Task: estimate the TPSS result for CoNi2Sn6 [I4/mmm] (-1.6% biaxial strain in the (001) plane).
Answer: density of states N(E) averaged over approximately E$_{F}$ ± 0.2 eV 0.375 states/eV per atom

Q: What does DFT (LDA) give for GeSb$_{2}$S$_{4}$ [R-3m] ((0001)-plane biaxial strain: +1%) (remark: doubtful: it relaxed to a cell whose proportions differ from the given one's by over 8%)?
A: The density of states N(E) averaged over approximately E$_{F}$ ± 0.2 eV is 0.413 states/eV per atom, the energy relative to the unstrained structure is 1.627 meV/atom and the average in-plane stress (tensile positive) is 1.146 GPa.

Task: estimate the DFT-PBEsol result for PbSi$_{4}$ [R3m].
Answer: density of states N(E) averaged over approximately E$_{F}$ ± 0.2 eV 0.148 states/eV per atom

Q: What does DFT-PBEsol give for TaGaSi [P3$_{2}$12]?
A: The density of states N(E) averaged over approximately E$_{F}$ ± 0.2 eV is 0.390 states/eV per atom.

Task: estimate the DFT (LDA) result for NiAs-type TiS.
Answer: density of states N(E) averaged over approximately E$_{F}$ ± 0.2 eV 0.574 states/eV per atom and average band velocity magnitude at E$_{F}$ 2.858 10⁵ m/s

Q: What does DFT-r2SCAN give for NbTiV$_{2}$Si$_{4}$ [Pmmm] ((010)-plane biaxial strain: +2%)?
A: The density of states N(E) averaged over approximately E$_{F}$ ± 0.2 eV is 0.679 states/eV per atom.

Q: What does PBEsol+D3(BJ) give for Ga2NAs [Pmn21]?
A: The density of states N(E) averaged over approximately E$_{F}$ ± 0.2 eV is 0.036 states/eV per atom.

Task: estimate the DFT (LDA) result for NbWSTe$_{3}$ [P3m1].
Answer: density of states N(E) averaged over approximately E$_{F}$ ± 0.2 eV 0.695 states/eV per atom